Calculated properties

At the MGGAC level, a neutral In vacancy (V(In)) (site 2 of 4) in CuIn₅Se₈ (C2) (cell size N_atoms = 28) (remark: doubtful: the moment doesn't fit the electron count, so bands are partly filled on this k-mesh) shows a net spin magnetic moment per cell of 1.164 μ_B and a maximum local spin moment of 0.289 μ_B. At the GGA-PBEsol level, a neutral P vacancy (site 6 of 7) in Ga4B3P7 (Cm) (42-atom cell) (remark: doubtful: the moment doesn't fit the electron count, so bands are partly filled on this k-mesh) shows a net spin magnetic moment per cell of 0.872 μ_B and a maximum local spin moment of 0.239 μ_B. At the r²SCAN level, Cu on the Mo site (Cu(Mo)) (site 2 of 2) in β′-MoO₃ (1/8 substitution) shows a net spin magnetic moment per cell of 5 μ_B and a maximum local spin moment of 1.146 μ_B. According to GGA-PBEsol, Sb on the Te site (Sb(Te)) in MgZn₃Se₃Te (P3m1) (1/4 substitution) (remark: doubtful: the moment doesn't fit the electron count, so bands are partly filled on this k-mesh) has a net spin magnetic moment per cell of 0.556 μ_B and a maximum local spin moment of 0.121 μ_B. At the SCAN level, P substituting for O (6-fold site) in Sr6ZrO8 (Fm-3m) (12.5% P) shows a net spin magnetic moment per cell of 1 μ_B and a maximum local spin moment of 0.270 μ_B. According to GGA-PBEsol, a neutral Te vacancy (V(Te)) in KAcSeTe (R3m) (cell size N_atoms = 28) (remark: doubtful: the moment doesn't fit the electron count, so bands are partly filled on this k-mesh) has a net spin magnetic moment per cell of 0.749 μ_B and a maximum local spin moment of 0.035 μ_B. At the LDA level, a neutral Ga interstitial (Gaᵢ) in Zn₂Cr₃GaSe₈ (R3̄m) (cell size N_atoms = 28) (remark: not the ground state; doubtful: the moment doesn't fit the electron count, so bands are partly filled on this k-mesh) shows a net spin magnetic moment per cell of 17.37 μ_B and a maximum local spin moment of 2.703 μ_B. At the MVS level, Te on the I site (Te(I)) (next to 3 Cs, 1 In and 2 Rb) in Cs₂RbInI₄ (P2/m) (1/16 substitution) shows a net spin magnetic moment per cell of 1 μ_B and a maximum local spin moment of 0.356 μ_B.